| Crystal | Space group | Case | Functional | Result |
|---|---|---|---|---|
| Sc3Ga5O12 | No. 230 | Au interstitial (Au_i) | the study of a defect (r2SCAN, against HSE06's band edges) | defect formation energy at mid-gap under the most favorable growth conditions 5.62 eV; gold interstitial defect formation energy relative to the pure element, with the Fermi level at midgap 5.62 eV |
| UMoSi | No. 62 | (112) slab | r2SCAN meta-GGA | surface energy γ 1.9 J/m² |
| LiSr3Pd | No. 62 | (102) slab | r2SCAN meta-GGA | electron work function 2.6 eV |
| Ba3ZrTi2O9 | P63/mmc | (10-12) surface | r2SCAN meta-GGA | surface energy γ 1.3 J/m² |